- clean InN(0001)-2×2 with In adatoms, neutral Ca atom on In's site, 1.30 nm² cell: r2SCAN+rVV10 (remark: includes a rearrangement of the surface; its electronic state is in doubt; the polar slab has an unscreened field; the reference's carrier lies at the surface, so it depends on that one's depth) ⟨d(Ca–host)⟩, layer 5 2.34 Å